Formula & Case & Functional & Remark & C_Q (e²qQ/h) of ⁷¹Ga [MHz] \\
\hline
low-density a-InGaZnO$_4$ model with ρ = 5.53 g·cm⁻³ & Ga atom (bonded to 5 O at 1.85 to 2.23 Å), defect-free, melt-quenched sample 8 & HSE06 on r2SCAN geometries & such values missed their lab check; a learned potential made the glass & -15.4 \\